DFT results

## B2NbTi(010) in No. 38, thickness t = 9.9 Å
PBE results
work function: 3.9 eV

## ordered W0.5Mo0.5(010) in No. 65, thickness t = 13.5 Å
PBEsol results
work function: 4.4 eV

## HfP(001) in No. 225, thickness t = 10.5 Å
LDA results
work function: 3.9 eV

## Ge2NiRu(010) in No. 31, thickness t = 17.0 Å
PBE results
work function: 4.5 eV

## B2Co3Fe(110) in No. 42, thickness t = 7.3 Å
r²SCAN results
work function: 4.5 eV

## MnP-type CoP(100), thickness t = 12.5 Å
vdW-DF2 results
work function: 5.1 eV

## orthorhombic CuSe2(010), thickness t = 6.1 Å
PBEsol results
work function: 5.2 eV

## Al3Li(100) in No. 139, thickness t = 12.1 Å
r²SCAN results
work function: 4.1 eV